When Zr substituting for Ti in Ti3Ir2Sn3 (P-62m) (1 in 9) is calculated with rev-vdW-DF2 (remark: doubtful: it includes the strain energy of another functional's geometry), the substitution energy is -0.20 eV.
When Mo₂CSi (P-6m2, hexagonal) is calculated with PET-MAD-S 1.6 (machine-learned potential) (remark: without LO-TO splitting), the highest optical phonon frequency at Γ is 643 cm-1.
We ran DFT (LDA) on a (1 0 0)-oriented surface of Ti₃SnC (P4/mbm, tetragonal) (8.9-Å-thick slab) and found that its WF is 3.19 eV.
We ran vdW-DF-cx on NbRuCoAg (Pmmm, orthorhombic) (remark: doubtful: it includes the strain energy of another functional's geometry) and found that its formation enthalpy is 0.11 eV per atom.
When Na₄Ca₂Ge₂ICl₁₁ (P1, triclinic) (dopants on nearby sites) is calculated with hybrid DFT (HSE06), the theoretical largest spacing between adjacent energy levels near the Fermi level is 4.522 eV, the theoretical HOMO-LUMO gap is 4.522 eV and the pair binding energy (negative = bound) is -0.017 eV.
We ran SevenNet-l3i5 (machine-learned potential) on Sr₂LaYO₈ (Cm, monoclinic) and found that its B_0 is 62 GPa.
We ran PBEsol+D3 on a (001) surface slab of CsAgCl₂ (t ≈ 11 Å, outermost Ag atoms replaced with Na) and found that its ionization energy is 5.08 eV.
When V₃AgS₆ (R-3, rhombohedral) is calculated with vdW-DF-cx, the mean density of states in a window of roughly ±0.2 eV centred on E_F is 0.556 states/eV per atom.
We ran r2SCAN+rVV10 on As incorporated on the Se sublattice (As_Se) in Pd₂SeS₃ (P2₁, monoclinic) (1 in every 4 substituted) and found that its lattice constant a is 5.691 Å, its unit cell dimension b is 5.613 Å, its cell length c is 7.115 Å, its mean distance between the dopant and its 3 nearest neighbours is 2.368 Å and its change in cell volume per atom is -4.373 %.
When Y3LaO6 (R-3) is calculated with DFT (r2SCAN), the ρ_calc is 5.261 g/cc, the mean nearest-neighbour distance is 2.247 Å, the lattice constant a is 9.717 Å, the cell length c is 11.62 Å and the mean bond length at the La site for 6-fold coordination is 2.379 Å.
When Au₄Ag₅ (I4/mmm, tetragonal) is calculated with PET-OMat-S (machine-learned potential), the lowest zone-center optical phonon frequency (negative if imaginary) is 66.93 cm-1.
When Cd incorporated on the In sublattice (Cd_In) in beta-InSe (1 in every 16 substituted) is calculated with DFT (LDA) (remark: doubtful: it includes the strain energy of another functional's geometry), the substitution energy is 0.69 eV.
When Mg incorporated on the In sublattice (Mg_In) in Ca₅Cu₂In (Fmmm, orthorhombic) (1 in every 4 substituted) is calculated with DFT-PBEsol, the lattice constant a is 11.09 Å, the unit cell dimension b is 11.11 Å, the cell length c is 14.50 Å, the mean distance between the dopant and its 10 nearest neighbours is 3.430 Å and the change in cell volume per atom is 0.930 %.
We ran DFT (LDA) on Ag₂ZnGeTe₄ (I-42m, tetragonal) and found that its mean density of states in a window of roughly ±0.4 eV centred on E_F is 0.227 states/eV per atom.
When a (10-10)-oriented surface of YAgSe₂ (P-3m1, trigonal) (13.9-Å-thick slab) is calculated with HISS, the theoretical E_g is 2.20 eV.
When a (1 1 1)-oriented surface of NbW (Fd-3m, cubic) (14.8-Å-thick slab) is calculated with HISS, the WF is 3.60 eV.
When a neutral Cd vacancy (site 3 of 4) in Cd4Hg2Se3Te3 (P3m1) (36-atom cell, from the pure elements) is calculated with DFT (r2SCAN) (remark: doubtful), the ΔE_f is 3.48 eV.
We ran HSE12 on a (0 0 1)-oriented surface of ScNbGe (I4/mmm, tetragonal) (22.2-Å-thick slab) and found that its WF is 2.86 eV.
We ran hybrid DFT (HSE06) on CrB-type MnB and found that its mean density of states in a window of roughly ±0.2 eV centred on E_F is 0.254 states/eV per atom, its spin polarisation of the electronic states near the Fermi level is -11.65 % and its largest local magnetic moment (spin contribution) is 2.879 μB.
When a (1 1 0)-oriented surface of RhCu₄Al₅ (P4/m, tetragonal) (18.6-Å-thick slab) is calculated with DFT-PBEsol, the WF is 4.28 eV.
When a neutral Co-on-Ni antisite in ZrCoNiZn (F-43m) (32-atom cell) is calculated with PBEsol+DMFT, the max. long-lived d moment (PM state) is 0.406 μB and the maximum instantaneous local moment of a d shell is 1.434 μB.
When Nb incorporated on the Ta sublattice (Nb_Ta) in TaSn₃S₇Se (P3m1, trigonal) (1 in every 4 substituted) is calculated with rev-vdW-DF2, the mean density of states in a window of roughly ±0.4 eV centred on E_F is 0.204 states/eV per atom.
When a neutral Zn vacancy (site 2 of 2) in CdZn2Te3 (C2221) (24-atom cell, from the pure elements) is calculated with DFT (r2SCAN), the ΔE_f is 2.69 eV.
When a neutral Te vacancy in Hf3S4Te2 (P-3m1) (36-atom cell, from the pure elements) is calculated with DFT (r2SCAN) (remark: doubtful: it includes the strain energy of another functional's geometry), the ΔE_f is 2.86 eV.